First-principles data

According to DFT (LDA), TaReSi (No. 189) has an atomic volume of 14 Å^3/atom.
According to rev-vdW-DF2, ordered Cu₂ZrSe₁.₅S₁.₅ (No. 8) (-3% isotropic strain within the (001) plane) has a theoretical band gap of 0.3 eV.
According to DFT-r2SCAN, Mg2TeSe (P-4m2) has an atomic volume of 30 Å^3/atom.
At the HSEsol level, TaP₂ (No. 191) shows a theoretical band gap of 0.0 eV.
At the DFT-PBEsol level, delafossite ScCuO2 (R-3m) (+1% biaxial strain in the (11-20) plane) shows a lowest ω_opt(Γ) (< 0 if imaginary) of 135.0 cm^-1.
According to HSE06+BSE, ordered Mg₀.₄Zn₀.₆O (No. 139) has a refractive index at 589 nm including excitonic effects of 2.020.
At the SOGGA level, ordered Zr₀.₅Ti₀.₅Cl₂F (No. 139) (remark: doubtful: it includes the strain energy of another functional's geometry) shows an E_mix (ref. ZrTiF₆ and ZrTiCl₆, both Fm3̄m) of -4.483 meV per atom.
At the HSE06+D3(BJ) level, NiSe₂ (No. 164) (+2.4% isotropic strain within the (0001) plane) (remark: without LO-TO splitting) shows a top zone-centre optical mode of 287 cm^-1.
At the Hartree-Fock level, ordered Zr₀.₅Ti₀.₅PdSi (No. 115) shows an atomic volume of 18 Å^3/atom.
At the DFT-r2SCAN level, Mg2NbIn (P4/mmm) shows a phonon-limited in-plane resistivity ρab at 300 K of 12.25 uOhm cm, a phonon resistivity ρph parallel to c at T = 300 K of 13.89 uOhm cm, an electron-phonon coupling strength λ of 0.126 and an electronic mean free path at T = 300 K of 18.17 nm.
At the DFT-PBEsol level, Ca₂Sn₂GeP (No. 99) shows a lowest ω_opt(Γ) (< 0 if imaginary) of 41.71 cm^-1.
At the DFT-PBEsol level, Al₂O₃ (No. 36) (+3% isotropic strain within the (001) plane) shows a lowest ω_opt(Γ) (< 0 if imaginary) of 170.8 cm^-1, a Tr(κL)/3 at 300 K of 35.33 W/m-K and an average κL at 300 K (isotopically pure) of 35.40 W/m-K. Measurements on unstrained Al2O3 (α, R-3c) find a thermal conductivity of 35 W/(m K) (ceramic, 273 K).